r²SCAN+rVV10//rev-vdW-DF2 gives Al(N(CH3)2)3 adsorbed on Al-terminated RuAl(100) precovered with 11.2 F per nm² (A = 1.61 nm²) (remark: the same calculation in rev-vdW-DF2 missed its lab check on clean surfaces; the layer rearranges into a higher form than its reference, and a lower one may exist; the search may have missed a lower arrangement of the layer; it binds differently on the clean surface) a change in adsorption energy relative to the clean surface (positive = weaker binding) of -0.50 eV.

optB88-vdW//rev-vdW-DF2 gives SiH2I adsorbed on the PF3-precovered Si-terminated Mo3Si(110) surface (3.7 PF3/nm²) (A = 1.35 nm²) (remark: the same calculation in rev-vdW-DF2 missed its lab check on clean surfaces; an adsorbed state may be short-lived) a change in adsorption energy relative to the clean surface (positive = weaker binding) of 0.45 eV.

rev-vdW-DF2 gives adsorbed SiH3 on Me-amd-precovered (3.2 nm⁻²) Co/Si-terminated CoSi(100) (1.56 nm² cell, Me-amd: N,N'-dimethylacetamidinate) (remark: this method missed its lab check on clean surfaces; the layer has a lower arrangement that the search missed; the clean surface's cell may differ in width) a change in adsorption energy relative to the clean surface (positive = weaker binding) of 0.42 eV.

r²SCAN+rVV10//rev-vdW-DF2 predicts that RuCp2 adsorbed on Ru(10-15) precovered with 1.8 (Cp) per nm² (1.69 nm² cell) (remark: the same calculation in rev-vdW-DF2 missed its lab check on clean surfaces; an adsorbate's ring lies on the surface, and has nearly left its metal; an adsorbed state may be short-lived; it binds differently on the clean surface) has a change in adsorption energy relative to the clean surface (positive = weaker binding) of 0.85 eV.